formula, symmetry, case, theory, result
Fe4Pt3Ni, P4/mmm, "point defect Cu(Pt) (site 2 of 2), Cu doping level: 16.7%", DFT (r2SCAN), electronic DOS in a window of about ±0.4 eV centered on the Fermi energy 0.646 states/eV per atom; spin polarization P close to the Fermi level -56.11 %; M_tot per cell 27.89 μ_B; largest single-site spin moment (m_max) 3.204 μ_B
RuFeIr4, Pmmm, -, DFT (r2SCAN), electronic DOS in a window of about ±0.4 eV centered on the Fermi energy 0.937 states/eV per atom; spin polarization P close to the Fermi level -1.78 %; largest single-site spin moment (m_max) 3.045 μ_B
MnGe2, I4/mcm, "Co substituting for Mn, 1 in 8", DFT-PBEsol, electronic DOS in a window of about ±0.4 eV centered on the Fermi energy 0.636 states/eV per atom; spin polarization P close to the Fermi level -2.35 %; M_tot per cell 10.36 μ_B; largest single-site spin moment (m_max) 1.788 μ_B
Y5ZrSb6, C2/m, "point defect Y(i)[0], periodic cell with 36 atoms", hybrid DFT (HSE06), electronic DOS in a window of about ±0.4 eV centered on the Fermi energy 0.357 states/eV per atom